At the ωB97X-D3(BJ) level, the gas-phase ligand exchange GeH4 + Al(N(CH3)2)3 → GeH3N(CH3)2 + AlH(N(CH3)2)2 shows a Ge-N distance (new bond in the first product) of 1.84 Å, a Ge-N Mayer bond order (new bond in the first product) of 1.00, a Hirshfeld charge on the Ge in the first product of 0.33 e, a Al-H distance (new bond in the second product) of 1.58 Å, a Al-H Mayer bond order (new bond in the second product) of 0.98 and a Hirshfeld charge on the Al in the second product of 0.53 e.